Computed values

potassium calcium chloride (K2Ca3Cl8) [#12] | HSE | calculated energy gap: 6.84 eV
RbCuF3 [I4/mcm] | r²SCAN+U | calculated energy gap: 2.88 eV
CeGa3(BO3)4 [#155] | HSE | calculated energy gap: 4.58 eV
barium lanthanum gallium oxide (Ba5La3Ga4O16) [#1] | HSE | calculated energy gap: 0.00 eV
palladium telluride (PdTe4) [#53] | HSE | calculated energy gap: 0.00 eV
MgHf4Zn intermetallic [#123] | r²SCAN | calculated energy gap: 0.00 eV
Ni7Rh2Cu2 intermetallic [#2] | HSE | calculated energy gap: 0.00 eV
chromium sulfide chloride [#160] | HSE | calculated energy gap: 2.80 eV
GdCu4Au intermetallic [#216] | r²SCAN | calculated energy gap: 0.00 eV
lithium lutetium copper arsenide (LiLuCu2As2) [#164] | HSE | calculated energy gap: 0.00 eV
Cs3VO2(SO4)2 [P2/c] | r²SCAN | calculated energy gap: 3.46 eV
YHfCo2Zn intermetallic [#44] | r²SCAN | calculated energy gap: 0.00 eV
lanthanum manganese scandium oxide (LaMn3Sc4O12) [#204] | HSE | calculated energy gap: 4.14 eV
(NH4)2SrFe(CN)6·2H2O [C2/c] | HSE | calculated energy gap: 5.88 eV
BiCd2O2(AsO4) [#36] | HSE | calculated energy gap: 3.70 eV
cesium lithium vanadium iodide (Cs2LiVI6) [#12] | HSE | calculated energy gap: 1.85 eV
rubidium actinium plutonium selenide (Rb3Ac2PuSe6) [#12] | HSE | calculated energy gap: 2.68 eV
La2Mn2Si2C [#12] | r²SCAN | calculated energy gap: 0.00 eV
silver gallium sulfide (AgGa5S8) [#111] | GW (G0W0@r²SCAN) | calculated energy gap: 2.71 eV
magnesium sulfide [#216] | GW (G0W0@r²SCAN) | calculated energy gap: 5.55 eV
tantalum niobium tungsten sulfide (TaNbW2S8) [#25] | HSE | calculated energy gap: 0.00 eV
TlAg2TaS4 [Ama2] | r²SCAN+rVV10 | calculated energy gap: 1.99 eV
cesium lithium barium bromide (Cs2LiBaBr5) [#36] | HSE | calculated energy gap: 5.47 eV
barium scandium arsenide (Ba3ScAs3) [#14] | HSE | calculated energy gap: 1.94 eV